## surface reaction Ru(cyclo[CH₂CHCHCHCHCH])(C₆H₆)(ads) → Ru(C₆H₆)(ads) + cyclo[CH₂CHCHCHCHCH](ads) on RuAl(110) with Al/Ru termination
harmonic transition-state theory on r²SCAN+rVV10//rev-vdW-DF2 results
remark: the same calculation in rev-vdW-DF2 missed its lab check on barriers; the slab's lower magnetic state isn't used
300 °C reverse rate constant per site at unit coverages, log10(k/s⁻¹): -1.0